First-principles data

## Si0.5Ge0.5(100), with OH on each dimer's Si and H on its Ge, on alternate sides of the row, recoil ejection of Si(OH) from the surface, kick along the outward normal to the group Si(OH) as a whole, which has 2 Si-Ge and 1 Si-Si bonds to the surface and whose Si lies 2.13 Å below the highest atom, 1.22 nm² cell at 0 K
HSE06 on r2SCAN geometries results
remark: not checked against measurements
unrelaxed removal energy of neutral Si(OH) (all atoms fixed): 6.01 eV

## initially clean Ge(100)-p(2×2) (asymmetric dimers) with 9.4 F/nm² added, recoil ejection of GeF from the surface, outward normal recoil direction for the entire GeF unit, held by 2 Ge-Ge and 2 Ge-F bonds to the surface, Ge 1.73 Å below the uppermost atom, 1.28 nm² slab at 0 K
HSE06 on r2SCAN geometries results
remark: the same calculation in r2SCAN missed its lab check on differences between elements' cohesive energies; may be of another electronic state than r2SCAN's
unrelaxed removal energy of neutral GeF (all atoms fixed): 5.32 eV

## a-HfO₂ carrying 6.7 OH nm⁻², 3.3 nm⁻² of which were then replaced by Br, recoil ejection of Hf from the surface, Hf launched straight out along the surface normal, 5×Hf-O + 2×Hf-Br bonds, 3.55 Å under the highest atom, A = 1.19 nm², T = 0 K
r²SCAN results
remark: not checked against measurements; a learned potential made the glass
energy to remove a neutral Hf atom to infinity without relaxation: 23.61 eV

## initially clean asymmetric-dimer Si(100)-p(2×2) with HCl added to a coverage of 6.8 × 10¹⁴ cm⁻², recoil ejection of H from the surface, H knocked outward at 0° to the surface normal, starting 1.87 Å below the highest atom, 1 H-Si bond to the substrate, 1.18 nm² supercell at 0 K
HSE06 on r2SCAN geometries results
remark: the same calculation in r2SCAN missed its lab check on differences between elements' cohesive energies
energy to remove a neutral H atom to infinity without relaxation: 3.44 eV